| Compound | Symmetry | Case | Method | Remark | Result |
|---|---|---|---|---|---|
| TlHfS2Cl | P21/m | - | r2SCAN+SOC | - | volume 27 Å³/atom |
| SnAu₆W | P4/mmm, #123 | - | GGA-PBEsol | - | elastic constant C33 160.8 GPa; elastic constant C44 26.15 GPa; Poisson's ratio (Hill average) 0.442; longitudinal speed of sound in a polycrystal 3.219 km/s; transverse speed of sound in a polycrystal 1.035 km/s; elastic Debye temperature 134.9 K |
| RbTaO₃ (rubidium tantalate) | R3̄, #148 | constrained to the KTaO₃ lattice | HSE06+BSE | - | binding energy of the lowest direct exciton 1.342 eV; energy of the lowest bright exciton 4.851 eV; refractive index at 589 nm with excitons 1.996 |
| ZnInTlSiTe₄ | I222, #23 | - | HSE | doubtful: the cell and its end members may not have kept one structure | energy of mixing from Tl2ZnSiTe4 and In2ZnSiTe4 in the I-42m structure 1.252 meV/atom |
| GaLa₂Ca | P4mm, #99 | - | HISS | - | theoretical band gap 0.0 eV |
| Cs₂SiS₃ | C2/m, #12 | uniaxial strain ε = -1.5% along [010] | GGA-PBEsol | - | energy relative to the unstrained cell 0.777 meV/atom; uniaxial stress, positive in tension -0.526 GPa |
| GaAlSTe₂ | Cc, #9 | - | GGA-PBEsol | - | bulk modulus 26 GPa |
| CuIr₂Hf₃ | P4/mmm, #123 | - | HSE | - | formation energy -0.7 eV/atom |